BAlN2 [P-4m2] / GGA-PBEsol / energy per atom referenced to the C2 structure 69.81 meV atom⁻¹
MgZnO2 [R-3m] / rigid-ion Morse (force field) / energy per atom referenced to the C2 structure -116.9 meV atom⁻¹